Calculated properties

[r2SCAN on HSE06 geometries] cubic diamond (carbon), substitutional nitrogen neighboring substitutional germanium (NC–GeC), charge 0, spin 1/2, about Cs symmetry, nucleus: C with 4 C at 1.54 to 1.55 Å, 2.52 Å from the atom with the most spin, mean of 2 alike (remark: in a test radical the isotropic part was over 25% off the all-electron value): isotropic ¹³C hyperfine coupling a = 13.0 MHz, axial ¹³C hyperfine coupling b (A∥ = a + 2b) = 1.26 MHz
[DD-PBE0 on HSE06 geometries] 4H-silicon carbide, substitutional phosphorus impurity at the carbon site neighboring a substitutional beryllium impurity at the silicon site (PC–BeSi), 4H polytype, charge 0, spin 1/2, on the hexagonal site of Si and the quasi-cubic site of C, about C1 symmetry, nucleus: C with 4 Si at 1.88 to 1.90 Å, 5.97 Å from the atom with the most spin: isotropic ¹³C hyperfine coupling a = 9.76 MHz, axial ¹³C hyperfine coupling b (A∥ = a + 2b) = 4.52 MHz, net spin on the atom (in its Voronoi cell) = 0.042 electrons